DFT results

Task: estimate the r2SCAN result for magnesite (MgCO3) in R-3c.
Answer: magnetic moment per atom 0.00 μB per atom

Task: estimate the r2SCAN+rVV10 result for the Li-Sn compound Li₄Sn in C2/m.
Answer: enthalpy of formation -0.38 eV per atom

Task: estimate the r2SCAN result for Mg3(PO4)2 in P21/c.
Answer: G 48 GPa and Young's modulus (Y) 123 GPa

Q: What does r2SCAN+rVV10 give for Ge₃AsTe₄ in Imm2?
A: The ρ is 6.40 g/cm3, the E_hull (compound itself excluded from the hull) is 84 meV per atom, the cohesive energy Ec is 3.13 eV per atom and the total DOS at the Fermi energy is 0.32 per eV per atom.

Task: estimate the r2SCAN result for Ni₆Cs₄BC₂₇Te₈ in Pm.
Answer: enthalpy of formation -0.21 eV per atom

Task: estimate the r2SCAN result for a (0 0 1) slab of In₈RbAs₇Te₂ in P4̄m2.
Answer: IP 2.15 eV

Q: What does r2SCAN give for the tantalum tin nitride Ta₂SnN in P3̄m1?
A: The enthalpy of formation is -0.53 eV per atom.

Task: estimate the r2SCAN result for the titanium gold carbide Ti₄Au₄C₃ in R3̄m.
Answer: ρ 11.21 g/cm3, E_hull (compound itself excluded from the hull) 8 meV per atom, cohesive energy Ec 5.69 eV per atom and total DOS at the Fermi energy 0.27 per eV per atom

Q: What does the study of a defect (r2SCAN, along one configuration coordinate) give for a Li-on-Be substitution (Li_Be) in cadmium beryllium sulfide CdBe₂S₃ in Cmc2₁?
A: The width of the acceptor-related luminescence band at room temperature is 0.44 eV and the Huang-Rhys factor of the defect is 10.9.

Task: estimate the r2SCAN result for the palladium selenide Pd₃₇Se₃₀ in Pm3̄m.
Answer: G 33 GPa and Young's modulus (Y) 90 GPa

Task: estimate the HSE06 result for the thallium indium selenide TlInSe₂ in R3̄m.
Answer: computed energy gap 0.51 eV
Experimentally, TlInSe2 (I4/mcm) has a band gap of 1.21 eV (single crystal, indirect).

Task: estimate the r2SCAN+rVV10 result for KHf6N8 in P-3m1.
Answer: ρ 9.42 g/cm3, E_hull (compound itself excluded from the hull) 70 meV per atom, cohesive energy Ec 7.07 eV per atom and total DOS at the Fermi energy 0.16 per eV per atom

Q: What does HSE06 give for BS in R3̄m?
A: The cell volume per atom is 16.0 Å³ per atom.

Task: estimate the r2SCAN+U result for the indium chromium oxide InCrO₃ in P2₁/c.
Answer: enthalpy of formation -2.07 eV per atom

Task: estimate the r2SCAN result for Ba₅Ag₂TeO₁₄P₂ in R3̄m.
Answer: ρ 5.94 g/cm3, E_hull (compound itself excluded from the hull) 28 meV per atom and cohesive energy Ec 5.15 eV per atom

Q: What does r2SCAN+rVV10 give for Cs3TaO4 in Pmmn?
A: The cell volume per atom is 24.4 Å³ per atom.